DFT results

1. Hf8Pt (No. 139): LDA (remark: doubtful: it includes the strain energy of another functional's geometry) formation energy from the elements -0.1 eV atom⁻¹
2. CoRhPt4 (No. 65): TM formation energy from the elements -0.1 eV atom⁻¹
3. YTaN2O (No. 154): PBEsol formation energy from the elements -2.0 eV atom⁻¹
4. InGa4NAs4 (No. 160): WC (remark: doubtful: it includes the strain energy of another functional's geometry) formation energy from the elements -0.2 eV atom⁻¹
5. Au3NbTe4 (No. 46): r2SCAN formation energy from the elements -0.1 eV atom⁻¹
6. Ga4NP2Sb (P3m1): PBEsol formation energy from the elements -0.1 eV atom⁻¹
7. YScZr6Cu4 (No. 107): HSE06 formation energy from the elements -0.1 eV atom⁻¹
8. Ca8Te3SeF8 (C2/m): SevenNet-0 (machine-learned potential) formation energy from the elements -3.0 eV atom⁻¹
9. MnIrCoSn (No. 216): HSE06 (remark: doubtful: it includes the strain energy of another functional's geometry) formation energy from the elements -0.4 eV atom⁻¹
10. InB2 (No. 191): PET-OMAD-S (machine-learned potential) formation energy from the elements 0.5 eV atom⁻¹
11. AgMnTe2 (No. 160): LDA (remark: not the ground state; doubtful) formation energy from the elements 0.1 eV atom⁻¹
12. CaCuSbTe3 (P21/m): HSE06 formation energy from the elements -0.7 eV atom⁻¹
13. CrAs2 (No. 34): N12 formation energy from the elements -0.2 eV atom⁻¹
14. Hf4VMoN4 (No. 8): MACE-MPA-0 (machine-learned potential) formation energy from the elements -1.3 eV atom⁻¹
15. Y5P4S (Immm): HSE06 formation energy from the elements -2.0 eV atom⁻¹
16. TiWRu3Al3 (Pmm2): WC (remark: doubtful: it includes the strain energy of another functional's geometry) formation energy from the elements -0.3 eV atom⁻¹
17. Ga3Se2S (No. 156): rev-vdW-DF2 formation energy from the elements -0.6 eV atom⁻¹
18. LaInCl6 (No. 15): rev-vdW-DF2 formation energy from the elements -1.9 eV atom⁻¹
19. ScCa2TaO6 (No. 225): HSE06 formation energy from the elements -3.2 eV atom⁻¹
20. ordered Rh5Si0.5Ge2.5 (No. 6): MS-PBEl (remark: doubtful: it includes the strain energy of another functional's geometry) formation energy from the elements -0.6 eV atom⁻¹
21. RuMo2Si2 (C2/m): PET-OMat-S (machine-learned potential) formation energy from the elements -0.3 eV atom⁻¹
22. LuZrBi (No. 129): PET-OMat-S (machine-learned potential) formation energy from the elements -0.5 eV atom⁻¹
23. U3Si (No. 221): MS-PBEl formation energy from the elements -0.1 eV atom⁻¹; vs lab value: U3Si (I4/mcm): formation enthalpy -22 kcal/mol (298 K)
24. Ca5B3O9F (No. 8): SevenNet-l3i5+D3(BJ) (machine-learned potential) formation energy from the elements -3.1 eV atom⁻¹